Calculated properties

When neutral V_{O} (site 1 of 8) in Al3GaMg2O8 (Cm) (vs. pure elements, 28 atoms/cell) is calculated with MACE-MPA-0 (machine-learned potential), the ΔEf is 7.06 eV. We ran r²SCAN on a neutral Se vacancy in GeSnSSe (R3m) (28-atom cell, from the pure elements) (remark: doubtful: it relaxed to a cell whose proportions differ from the given one's by over 8%) and found that its ΔEf is 2.52 eV. We ran r²SCAN on a neutral Ti vacancy (site 1 of 3) in TaTi3Si2Ge2 (Pmmm) (32-atom cell, from the pure elements) (remark: doubtful: it includes the strain energy of another functional's geometry) and found that its ΔEf is 1.82 eV. We ran r2SCAN+D3(BJ) on neutral V_{Ti} (site 2 of 2) in Ti3ZrO8 (Cmmm) (vs. pure elements, 24 atoms/cell) (remark: doubtful: it includes the strain energy of another functional's geometry) and found that its ΔEf is 16.44 eV. When neutral V_{Sn} in SnGeO2 (P4/nmm) (vs. pure elements, 32 atoms/cell) is calculated with DFT-LDA, the ΔEf is 2.99 eV. When neutral V_{I} in GeBrI (P3m1) (vs. pure elements, 27 atoms/cell) is calculated with rev-vdW-DF2 (remark: doubtful), the ΔEf is 2.67 eV. When a neutral H interstitial in Ta4NbN5 (P-6m2) (40-atom cell, from the pure elements) is calculated with MACE-MPA-0 (machine-learned potential), the ΔEf is 0.54 eV. When a neutral Si-on-Co antisite (site 2 of 2) in TiVCo2Si2 (Pmn21) (24-atom cell, from the pure elements) is calculated with optB86b-vdW (remark: doubtful: it includes the strain energy of another functional's geometry), the ΔEf is 0.75 eV. We ran r2SCAN+D3(BJ) on neutral V_{Pd} in Hf2Pd (Fm-3m) (24-site supercell, μ_Hf at the Hf-rich limit) and found that its ΔEf is 2.94 eV. We ran MACE-MPA-0 (machine-learned potential) on neutral V_{Pt} in SnPtMgLi (F-43m) (vs. pure elements, 32 atoms/cell) and found that its ΔEf is 2.41 eV. We ran GGA-PBE on neutral V_{Si} (site 1 of 2) in PdPtSi2 (P21/m) (vs. pure elements, 32 atoms/cell) and found that its ΔEf is 0.70 eV. When neutral Si_{i} in NiCoTi2Si8 (Cmmm) (vs. pure elements, 24 atoms/cell) is calculated with r²SCAN, the ΔEf is 0.36 eV.